Within r2SCAN meta-GGA, the MgCd$_{2}$SeTe$_{2}$ (010) surface (space group Cm, No. 8) (4.5 Å film) is found to have a mean nearest-neighbour (NN) spacing of 2.618 Å, a slab thickness between the outermost nuclei of 2.985 Å and a minimum interatomic distance of 2.512 Å.
Hg3SnS4 (space group Cmmm) was studied in r2SCAN meta-GGA, where its cell volume per atom equals 21.5 Å³ per atom.
Within DFT (PBE), fcc iron (remark: not the ground state) is found to have a Fermi-level density of states of 1.402 states/eV per atom, a mean carrier speed at the Fermi energy of 3.913 10⁵ m/s, a spin polarization near E$_{F}$ of 14.89 % and a maximum spin magnetic moment on a single atom of 1.036 Bohr magnetons. In the lab, it shows an ordered moment of 0.7 μB (γ, for Fe, neutron diffraction).
ZnSeO3 (space group Pnma) was studied in PBE+D3, where its computed electronic band gap equals 3.60 eV.
Within PBE+D3(BJ), an isolated sheet of Sn$_{3}$S$_{5}$Se (space group Cm, No. 8) (1 layer) (remark: doubtful) is found to have an ionisation energy of 6.25 eV.
Within optB88-vdW, an isolated sheet of NbMoS$_{4}$ (space group Cm, No. 8) (1 layer) is found to have a work function φ of 6.20 eV.
Within r2SCAN meta-GGA, the CoCu$_{2}$ (311) surface (space group Fm$\bar{3}$m, No. 225) (6.6 Å film) (remark: doubtful: the cells may differ in a second way, such as a distortion that only some of them made, so their differences needn't come from the stated change) is found to have a work function φ of 4.24 eV.
Within MACE-MPA-0 (machine-learned potential), the neutral Te self-interstitial in PtNiTe$_{2}$ (space group R3m, No. 160) (28-atom cell, from the pure elements) (remark: doubtful: it includes the strain energy of another functional's geometry) is found to have a defect formation energy of 1.32 eV.
Within DFT-LDA, the TiNiGe (100) surface (space group Pnma, No. 62) (12.3 Å film) (remark: doubtful: it includes the strain energy of another functional's geometry) is found to have a surface energy of 2.58 J/m^2.
An isolated sheet of MgSn$_{5}$O$_{6}$ (space group Pm, No. 6) (1 layer) was studied in revTPSS (remark: doubtful), where its ionisation energy equals 5.06 eV.
the NiNbO$_{4}$ (010) surface (space group P2/c, No. 13) (10.9 Å film) was studied in r2SCAN meta-GGA, where its mean nearest-neighbour (NN) spacing equals 1.880 Å, its slab thickness between the outermost nuclei equals 9.825 Å and its minimum interatomic distance equals 1.811 Å.
Within rVV10, an isolated sheet of TiGaCl$_{6}$ (space group R3, No. 146) (1 layer) is found to have a formation energy of -1.47 eV per atom.
Neutral antisite Al on the In sublattice in InGa$_{2}$AlO$_{6}$ (space group R3, No. 146) (40-atom cell) was studied in DFT (PBE), where its mean radial displacement of the defect's first coordination shell (positive outward) equals -0.177 Å and its largest displacement magnitude among host-lattice atoms equals 0.252 Å.
Within r2SCAN meta-GGA, the (110) surface of CoCuAl2 (space group P4/mmm) (6.1 Å film) is found to have a DOS near E$_{F}$ (about ±0.2 eV) of 0.397 states/eV per atom and a spin polarization near E$_{F}$ of 2.08 %.
Within LAK, FeCo$_{3}$Ni$_{4}$B$_{4}$ (space group Amm2, No. 38) (remark: doubtful: it includes the strain energy of another functional's geometry) is found to have a formation energy of -0.12 eV per atom.
Within DFT (PBE), the NiCdZnSn (11$\bar{2}$0) surface (space group P3m1, No. 156) (4.2 Å film) (remark: doubtful) is found to have a DOS near E$_{F}$ (about ±0.2 eV) of 0.433 states/eV per atom.
Neutral antisite Sb on the In sublattice (next to 2 As and 2 Sb) in In$_{4}$PAs$_{2}$Sb (space group Amm2, No. 38) (32-atom cell) was studied in DFT (PBE), where its mean radial displacement of the defect's first coordination shell (positive outward) equals 0.068 Å and its largest displacement magnitude among host-lattice atoms equals 0.104 Å.
The (10-10) surface of wurtzite CdTe (space group P63mc) (4.0 Å film) was studied in HSE03, where its electron affinity equals 3.27 eV. As measured, CdTe (cubic, F-43m) has an electron affinity of 4.28 eV.
the ordered Sc$_{0.8}$Al$_{0.2}$N (100) surface (space group C2/m, No. 12) (18.2 Å film) was studied in SevenNet-0+D3(BJ) (machine-learned potential), where its surface energy equals 3.62 J/m^2.
Within LAK, an isolated sheet of ordered BiBr$_{0.5}$Cl$_{2.5}$ (remark: doubtful) is found to have an electron affinity of 4.31 eV.
Neutral antisite As on the Ga sublattice in La$_{2}$GaAl$_{2}$As (space group Imm2, No. 44) (30-atom cell, from the pure elements) was studied in DFT (PBE) (remark: doubtful: it includes the strain energy of another functional's geometry), where its defect formation energy equals -0.09 eV.
Ta$_{2}$W (space group P4/mmm, No. 123) was studied in r2SCAN meta-GGA, where its DOS near E$_{F}$ (about ±0.4 eV) equals 0.873 states/eV per atom.
the MgCdZnO$_{3}$ (11$\bar{2}$0) surface (space group P3m1, No. 156) (7.9 Å film) was studied in DFT (PBE), where its ionisation energy equals 5.17 eV.
An isolated sheet of Fe$_{2}$AsPTe$_{6}$ was studied in SCAN (remark: doubtful), where its work function φ equals 4.26 eV.
Within HSE06@PBE, θ-Al2O3 (space group C2/m) is found to have a computed electronic band gap of 6.29 eV. Experiment gives it a band gap of 7.4 eV (θ).
Within HSE06 hybrid DFT, the zinc-blende aluminum arsenide (110) surface (space group F$\bar{4}$3m, No. 216) (14.1 Å film) is found to have an ionisation energy of 5.81 eV. In the lab, AlAs (F-43m) shows an ionisation energy of 6 eV.
Within DFT (PBE), LaSb$_{2}$As$_{3}$ (space group Amm2, No. 38) (under +1.5% of biaxial strain in the (10-10) plane (on the ordered crystal's own axes)) is found to have a length of lattice vector a of 10.87 Å, a unit-cell parameter b of 4.231 Å and a c of 7.109 Å.
the Ta$_{3}$CN$_{2}$ (010) surface (space group Amm2, No. 38) (4.6 Å film) was studied in rev-vdW-DF2, where its work function φ equals 4.60 eV.
Within DFT (PBEsol), TaCu (space group R$\bar{3}$m, No. 166) is found to have a DOS near E$_{F}$ (about ±0.2 eV) of 0.759 states/eV per atom and a mean carrier speed at the Fermi energy of 5.311 10⁵ m/s.
A neutral Ga-site vacancy (next to 4 P) in In$_{2}$Ga$_{2}$P$_{3}$As (space group R3m, No. 160) (32-atom cell) was studied in DFT (PBEsol), where its mean radial displacement of the defect's first coordination shell (positive outward) equals -0.178 Å and its largest displacement magnitude among host-lattice atoms equals 0.521 Å.
SnS2 (space group Fdd2) was studied in DFT-LDA (remark: doubtful: it relaxed to a cell whose proportions differ from the given one's by over 8%), where its effective mass of electrons equals 0.23 m_e.
Within DFT (PBEsol), a neutral Se-site vacancy in Zn$_{3}$SeTe$_{2}$ (space group I$\bar{4}$m2, No. 119) (30-atom cell) is found to have a mean radial displacement of the defect's first coordination shell (positive outward) of 0.027 Å and a largest displacement magnitude among host-lattice atoms of 0.771 Å.